DFT results

compound, space group, method, volume [Å³ per atom]
HfZrC2 (hafnium zirconium carbide), No. 166, PET-OMAD-S (machine-learned potential), 12.5